First-principles data

compound	theory	remark	σ of the occupied KS defect level over sites, charge -1 [eV]
an O vacancy holding one H in amorphous In-Sn-Zn oxide (In:Sn:Zn = 4:1:1)	HSE	a learned potential made the glass; not checked against measurements; leaves out levels buried in the valence band; some of its traps are shallow in r2SCAN, and may ionise in a larger cell	0.59